Within HISS, an O vacancy near the interface of orthorhombic HfO2(100) on amorphous SiO2 (0.6 Å into the amorphous SiO2 from interface 1, at a site bonded to 1 Hf + 1 Si) (remark: one site in one model; the carrier is trapped on other atoms nearby; not converged with the cell's size; the same calculation in HSE06 missed its lab check) is found to have an E(0/-2) − Ev, orthorhombic HfO2 of 6.17 eV.